Ca2Nb2O7(110) [Fd-3m] with an AlP(110) [F-43m] overlayer by r2SCAN+rVV10 with HSE06 band edges → valence offset (film less substrate) 1.60 eV, conduction offset (film less substrate) 0.934 eV
Si(100) [Fd-3m] with a RbI(100) [Fm-3m] overlayer by r2SCAN+rVV10 with HSE06 band edges → valence offset (film less substrate) -2.51 eV, conduction offset (film less substrate) 0.979 eV
LaSeF(10-12) [P63/mmc] with a Bi2Te3(0001) [R-3m] overlayer, fit 2 by r2SCAN+rVV10 with HSE06 band edges → valence offset (film less substrate) 0.0190 eV, conduction offset (film less substrate) -2.17 eV
CuGaSe2(110) [I-42d] with a K2Te(110) [Fm-3m] overlayer by r2SCAN+rVV10 with HSE06 band edges → valence offset (film less substrate) -1.09 eV, conduction offset (film less substrate) 0.331 eV
CdF2(110) [Fm-3m] with a BaWO4(001) [I41/a] overlayer by r2SCAN+rVV10 with HSE06 band edges → valence offset (film less substrate) 1.90 eV, conduction offset (film less substrate) 2.89 eV
Pnma PbBr2(001) on P4mm BaTiO3(100), fit 2 by r2SCAN+rVV10 with HSE06 band edges → valence offset (film less substrate) 0.744 eV, conduction offset (film less substrate) 0.973 eV
SrTiO3(100) [Pm-3m] with a CdO(100) [Fm-3m] overlayer by r2SCAN+rVV10 with HSE06 band edges → valence offset (film less substrate) 0.00128 eV, conduction offset (film less substrate) -2.46 eV
P-3m1 Nd2O2S(0001) on Fd-3m Si(111), fit 2 by r2SCAN+rVV10 with HSE06 band edges (remark: 4f levels left out) → valence offset (film less substrate) -2.28 eV, conduction offset (film less substrate) 0.493 eV
C2/m Ga4GeO8(001) on R-3m CuCrO2(1-102) by r2SCAN+rVV10 with HSE06 band edges → valence offset (film less substrate) -2.26 eV, conduction offset (film less substrate) -1.27 eV
P63/mmc WS2(0001) on I-42d CuInS2(101) by r2SCAN+rVV10 with HSE06 band edges → valence offset (film less substrate) 0.528 eV, conduction offset (film less substrate) 0.844 eV
KErS2(0001) [R-3m] with a TlErS2(0001) [R-3m] overlayer by r2SCAN+rVV10 with HSE06 band edges (remark: 4f levels left out) → valence offset (film less substrate) 1.17 eV, conduction offset (film less substrate) -0.219 eV
F-43m BeTe(100) on I4/mmm Sr3Ti2O7(001) by r2SCAN+rVV10 with HSE06 band edges → valence offset (film less substrate) 3.04 eV, conduction offset (film less substrate) 1.98 eV
InSe(0001) [P63/mmc] with a RbNdO2(10-14) [R-3m] overlayer by r2SCAN+rVV10 with HSE06 band edges (remark: 4f levels left out) → valence offset (film less substrate) 0.238 eV, conduction offset (film less substrate) 3.91 eV
P-43m Cu3TaTe4(110) on Fm-3m NaBr(110), fit 2 by r2SCAN+rVV10 with HSE06 band edges → valence offset (film less substrate) 2.61 eV, conduction offset (film less substrate) -1.10 eV
PrScO3(100) [Pnma] with a KO(110) [Cmce] overlayer, fit 2 by r2SCAN+rVV10 with HSE06 band edges (remark: 4f levels left out) → valence offset (film less substrate) 1.19 eV, conduction offset (film less substrate) -0.642 eV
CuGaSe2(101) [I-42d] with a BeF2(10-10) [P3121] overlayer by r2SCAN+rVV10 with HSE06 band edges → valence offset (film less substrate) -6.62 eV, conduction offset (film less substrate) 3.08 eV